First-principles data

| formula | symmetry | case | functional | remark | result | lab value |
|---|---|---|---|---|---|---|
| CaP2Se6V | P2/c | - | r2SCAN+rVV10 | - | E_form -0.80 eV/atom | - |
| CaFeNiO6Sm | Pc | - | r2SCAN+U | 4f moments left out | largest local moment 3.18 μB; saturation magnetic polarisation J_s 0.54 T | - |
| Sr2PI | R-3m | - | a fit to the RPA's screening (on r2SCAN's bands) | - | inverse screening length 1.18 Å⁻¹ | - |
| FeO3Zn2 | Cmc2_1 | start: HSE06 | G0W0 from HSE06 | - | G0W0 quasiparticle band gap with an HSE06 starting point 1.31 eV; minimum spin-conserving direct band gap (HSE06+G0W0) 1.39 eV; exchange splitting of the conduction band minimum from G0W0 on top of HSE06 0.00 eV; valence band edge spin splitting (HSE06+G0W0) 0.00 eV | - |
| As2NaNbO8 | C2/m | - | r2SCAN+rVV10 | - | magnetic moment per atom 0.00 μB/atom | - |
| ThSbTe | I4/mmm | - | r2SCAN+rVV10 | - | magnetic moment per atom 0.00 μB/atom | - |
| YCu2BeSi | I4mm | - | GGA-PBE | - | magnetic moment per atom 0.00 μB/atom | - |
| Au4S3Tl2 | Pmmn | - | HSE | - | E_form -0.27 eV/atom | - |
| CuHg2Pd4Sn | P4/mmm | - | r²SCAN | - | bulk modulus B 137 GPa | - |
| Br2CoO2Sr2 | I4/mmm | - | r2SCAN+U+rVV10 | - | E_form -2.33 eV/atom | - |
| Dy2IO4Y | Cmcm | - | GGA-PBE | - | crystallographic density D_x 6.93 g/cm^3; E_hull (compound itself excluded from the hull) 21 meV/atom | - |
| LiRbS | P4/nmm | - | r²SCAN | - | crystallographic density D_x 2.91 g/cm^3; E_hull (compound itself excluded from the hull) -27 meV/atom | - |
| NdZnPO | R-3m | - | GGA-PBE | - | cell volume per atom 18.1 Å^3/atom | - |
| LiZnSb (lithium zinc antimonide) | P6_3mc | - | GGA-PBE | - | E_form -0.38 eV/atom | - |
| β-chromium(III) phosphate | - | - | r2SCAN+rVV10 | - | largest local moment 2.38 μB; saturation magnetic polarisation J_s 0.00 T; E(lowest non-FM order) − E(FM) -14 meV per magnetic atom | ordered moment 2.5 μB (β, CrVO4 type, for Cr, neutron diffraction) |
| β-lithium aluminium hydride | - | - | r²SCAN | - | theoretical gravimetric H2 release capacity 10.62 % | - |